DFT results

crystal; space group; functional; theoretical bandgap [eV]
rhombohedral Y2PaC2H3; R-3m, No. 166; r²SCAN; 0.5